DFT results

## ZrFeP (Pnma)
r2SCAN meta-GGA results
magnetization M: 0.00 Bohr magnetons per atom

## TiNb₅C₄ (C2/m)
r2SCAN meta-GGA results
theoretical density: 7.24 g/cc
formation energy with respect to competing phases: 46 meV/atom
atomisation energy per atom: 7.39 eV per atom
electronic density of states at the Fermi level N(E_F): 0.38 per eV per atom

## BaCaFe₂O₅ (P4/mmm)
r2SCAN+U results
highest magnetic moment on any atom: 3.76 μB
saturation magnetisation μ_0M_s: 0.00 T
magnetic energy difference ΔE = E_other − E_FM (lowest-energy other order): -309 meV per magnetic atom

## ZnGa6Ge2S14 (C2)
r2SCAN meta-GGA results
magnetization M: 0.00 Bohr magnetons per atom

## Bi₃Ge₃O₁₁ (Pn3̄)
r2SCAN meta-GGA results
theoretical density: 8.89 g/cc
formation energy with respect to competing phases: 56 meV/atom
atomisation energy per atom: 4.45 eV per atom
electronic density of states at the Fermi level N(E_F): 0.25 per eV per atom

## Hg2ScIn3Sn2S12 (C2/m)
r2SCAN+rVV10 results
theoretical density: 4.99 g/cc
formation energy with respect to competing phases: 36 meV/atom
atomisation energy per atom: 3.63 eV per atom

## PtBe (P213)
r2SCAN meta-GGA results
theoretical density: 14.34 g/cc
formation energy with respect to competing phases: 111 meV/atom
atomisation energy per atom: 5.39 eV per atom
electronic density of states at the Fermi level N(E_F): 0.28 per eV per atom

## Al₂VO₄ (Pnma)
r2SCAN+U results
volume: 10.2 Å^3/atom

## ScTi₃N₄ (Cmmm)
r2SCAN meta-GGA results
bulk modulus K: 274 GPa

## Cu23O12 (P-3m1), (0001) surface, slab: large
r2SCAN meta-GGA results
energy of adsorption of H₂O (r²SCAN meta-GGA): -1.03 eV
energy of adsorption of NH₃ (r²SCAN meta-GGA): -1.58 eV
r2SCAN adsorption energy difference (H₂O minus NH₃): 0.55 eV

## TlCu2GeTe4 (I-42m)
r2SCAN+rVV10 results
volume: 29.7 Å^3/atom

## Sc₁₂V₈C₁₉ (P2/m)
r2SCAN meta-GGA results
theoretical density: 4.41 g/cc
formation energy with respect to competing phases: 9 meV/atom
atomisation energy per atom: 6.55 eV per atom
electronic density of states at the Fermi level N(E_F): 0.31 per eV per atom

## Li7Hf14N18 (C2/m), (001) surface
r2SCAN meta-GGA results
energy of adsorption of OH (r²SCAN meta-GGA): -2.12 eV
energy of adsorption of H₂O (r²SCAN meta-GGA): -0.64 eV
r2SCAN adsorption energy difference (OH minus H₂O): -1.47 eV

## CaLuGaO₄ (Pnma)
HSE06 hybrid DFT results
volume: 13.7 Å^3/atom

## Ti₅Fe₂Ru₈Sn₂Si₃ (R3̄m)
r2SCAN+rVV10 results
G: 137 GPa
Young's modulus (Y): 344 GPa

## PbGaF₇ (P2₁), atoms: as cut
G0W0@r2SCAN results
calculated G0W0 band gap: 4.78 eV